r²SCAN with HSE06 band edges gives the point defect V_Sr in Sr2Zr3O8 (C2/m) a trap level Et − Ev (-/2-) of 1.54 eV and a trap depth Ec − Et (-/2-) of 3.97 eV.
DD-RSH-CAM gives the point defect Al_Ti in hafnium titanate (HfTiO4) (P2/c) a trap level Et − Ev (+/0) of 1.35 eV, a trap depth Ec − Et (+/0) of 4.44 eV, a trap level Et − Ev (0/-) of 1.71 eV and a trap depth Ec − Et (0/-) of 4.08 eV.